First-principles data

Compound & Case & Theory & Remark & Result \\
\hline
gas-phase reaction GeH2F2 → GeHF2 + H & - & a collision-limit estimate on ωB97M-V//PBE0-D3(BJ) & not checked against measurements & log10 of an upper bound on the high-pressure rate constant in s⁻¹ at 200 °C -20.9; log10 of an upper bound on the high-pressure rate constant in s⁻¹ at 300 °C -14.3; log10 of an upper bound on the high-pressure rate constant in s⁻¹ at 400 °C -9.6 \\
rock salt AlN with Ca on 4.17% of the cation sites and V on 2.08% of the cation sites & stress-free, one quasi-random Al45Ca2VN48 cell & HSE06 on r²SCAN+rVV10 geometries & the same calculation in r2SCAN+rVV10 missed its lab check & ΔE relative to wurtzite 298.9 meV per formula unit \\